{"formula": "isolated slab with 8 metal-atom layers built from bulk P42/nmc HfO2 in the (100) orientation", "case": "hkl in the 3.6 × 3.6 × 5.2 Å cell setting, 5 H2O/37 Å² adsorbed on each face", "xc": "one-shot HSE06 on r2SCAN+rVV10 orbitals and geometries", "remark": "this method missed its lab check; it may have no barrier to the lower form; some molecules are loosely bound and turn easily; sensitive to the arrangement of H; only metastable; the k-mesh can miss a band edge", "bulk-referenced ionization potential (average of the two surfaces) [eV]": 6.90}
{"formula": "vacuum-separated Hf0.5Zr0.5O2 (001) slab containing 6 cation layers and constructed from the monoclinic structure (space group P21/c)", "case": "Hf and Zr alternating plane by plane, 1 surface O swapped one-for-one for NH on each side of a cell of area 27 Å²", "xc": "HSE06 on r2SCAN+rVV10 geometries", "remark": "not checked against measurements; sensitive to the arrangement of H; the k-mesh can miss a band edge", "ionization energy of the surface with the higher vacuum level [eV]": 6.08, "ionisation potential referenced to the lower of the two faces' vacuum levels [eV]": 5.96, "electron affinity of the surface with the higher vacuum level [eV]": 2.15, "depth of the conduction band minimum below the lower of the two surface vacuum levels [eV]": 2.02, "theoretical E_gap (counting any surface states) [eV]": 3.9}